Computed values

* ferroelectric orthorhombic hafnium oxide, Lu-for-Hf substitution, μ_tot(q = 0) = 1 μB, μ_tot(q = -1) = 0 μB: HSE06 (remark: the same atoms are lower as another defect; from an extrapolated curve; such barriers missed their lab check, and real ones can be far lower) classical capture barrier from the configuration-coordinate curves (hole capture at charge -1) 0.05 eV, Marcus capture barrier (hole capture at charge -1) 0.07 eV